Calculations on Zn3MgO4 [P3m1] with SevenNet-l3i5 (machine-learned potential) yield a ΔEf of -1.74 eV per atom.

Calculations on MoSi2-type PdZr2 with MACE-MPA-0 (machine-learned potential) yield a ΔEf of -0.50 eV per atom.

Calculations on lanthanum scandate [R-3c] with PBEsol yield a ΔEf of -3.62 eV per atom.

With SevenNet-0 (machine-learned potential), we obtain for Ti2HfGeO8 [Pm] a ΔEf of -2.80 eV per atom.